Calculated properties

LAK run on ordered CaCd0.75Hg0.25Ge (I-42m, No. 121) (remark: doubtful: it includes the strain energy of another functional's geometry) finished: CaHgGe–CaCdGe mixing energy (P4/nmm endmembers as reference) = -1.643 meV/atom
LDA run on ordered CaCd0.25Hg0.75Ge (I-42m, No. 121) (remark: doubtful: it includes the strain energy of another functional's geometry) finished: CaHgGe–CaCdGe mixing energy (P4/nmm endmembers as reference) = -3.730 meV/atom